| Crystal | Space group | System | Method | Result |
|---|---|---|---|---|
| cobalt metastannate (CoSnO3) | R-3, rhombohedral | compare: mixture | LDA | V_LDA 10.84 Å³/atom; E_form calculated within the LDA -1.389 eV atom⁻¹; maximum local magnetic moment (LDA) 2.40 Bohr magnetons |
| Al5Ni2Sc | I4/mmm, tetragonal | - | r2SCAN | volume 14.5 Å³/atom |
| Li8N2Se | I41md, tetragonal | - | the RPA on formation and cohesion (on PBE's orbitals) | RPA cohesive energy 2.86 eV atom⁻¹; formation energy from exact exchange plus RPA correlation (EXX+RPA) -0.71 eV atom⁻¹ |
| RbPbBr3 | Pnma | - | r2SCAN | r2SCAN-calculated ε_inf 3.82 |
| Mo3TaB2C2 | Amm2, orthorhombic | - | r2SCAN | volume 10.5 Å³/atom |
| double perovskite TaLa2NaO6 | - | - | HSE06 | calculated VBM–CBM gap 5.71 eV |
| AuFeNa2As2 | P-4m2, tetragonal | - | r2SCAN | volume 20.3 Å³/atom |
| Os2Hf | Fd-3m, cubic | - | PBE | net magnetic moment μ 0.00 μB per atom |